r²SCAN+rVV10 run on (Al + Ta)-doped rutile TiO2 (8-f.u. cell, Ti sites substituted with 1 Al and 1 Ta), lowest-energy configuration found, (110) film epitaxially strained to MoO2, space group Cm, axes of the ideal rutile cell with a ≤ b (remark: this method missed its lab check; for one orientation of the dopants; the cell is polar, so this may be a frozen ferroelectric's response; r2SCAN+rVV10 missed a lab check of how strain shifts anatase's soft mode; undoped rutile TiO2 comes out much too soft) finished: a-axis soft-mode frequency = 165 cm^-1, b-axis soft-mode frequency = 165 cm^-1, soft-mode frequency along the c axis = 124 cm^-1, soft-mode fraction of the ionic dielectric constant along a = 0.35, soft-mode fraction of the ionic dielectric tensor component ε_ion,bb = 0.35, c-axis soft-mode contribution normalized to the c-axis ionic dielectric constant = 0.23